Simulation summary

| Formula | Symmetry | Method | Remark | Result |
|---|---|---|---|---|
| C10H10N2O7S2Zn2 | C2/c | r2SCAN+rVV10 | - | C 2p orbital occupancy per atom 2.7; centroid of the occupied C 2p PDOS (E_VBM = 0) -5.08 eV; O 2p orbital occupancy per atom 5.0; centroid of the occupied O 2p PDOS (E_VBM = 0) -3.50 eV; S 3p orbital occupancy per atom 2.1; centroid of the occupied S 3p PDOS (E_VBM = 0) -5.12 eV |
| trigonal CsNdMo2O8 | P-3m1, trigonal | r2SCAN | - | V/N 22 Å³ per atom |
| orthorhombic LaAgSnSe3 | Cmcm, orthorhombic | r2SCAN+rVV10 | - | conduction-band effective mass along b 0.35 m_e; electron mass parallel to the a-axis 0.47 m_e; electron effective mass me* along the c direction 1.3 m_e |
| Co5Se8 | F-43m | r2SCAN | metallic, and in good metals electrons carry most of the heat | B/G 2.17; longitudinal speed of sound 4.20 km/s; sound velocity vT (shear mode) 2.25 km/s; mean acoustic wave velocity 2.51 km/s; characteristic Debye temperature Θ 282 K; glass limit of κ_lat 0.69 W/m·K |
| tetragonal YbMn2Si2 | I4/mmm, tetragonal | r2SCAN | - | mean Bader atomic volume of ytterbium 15.5 Å^3; mean Bader atomic volume of manganese 13.7 Å^3; mean Bader atomic volume of silicon 20.3 Å^3 |
| La4SnPSe2 | P2/m | r2SCAN+rVV10 | - | PDOS(EF) of lanthanum 5d orbitals per eV per atom of La 0.45; PDOS(EF) of lanthanum 4f orbitals per eV per atom of La 0.073; PDOS(EF) of tin 5s orbitals per eV per atom of Sn 0.001; PDOS(EF) of tin 5p orbitals per eV per atom of Sn 0.19; PDOS(EF) of phosphorus 3p orbitals per eV per atom of P 0.052; PDOS(EF) of selenium 4p orbitals per eV per atom of Se 0.052 |
| tetragonal LiRh3Cd4 | I4/mmm, tetragonal | r2SCAN | - | imaginary part of the dielectric constant due to interband transitions at 0.5 eV 30; imaginary part of the dielectric constant due to interband transitions at 0.75 eV 29; imaginary part of the dielectric constant due to interband transitions at 1 eV 30; imaginary part of the dielectric constant due to interband transitions at 1.25 eV 28; imaginary part of the dielectric constant due to interband transitions at 1.5 eV 25; imaginary part of the dielectric constant due to interband transitions at 2 eV 14 |
| SrAu4Al8Si | I4/mmm | r2SCAN | - | V/N 19 Å³ per atom |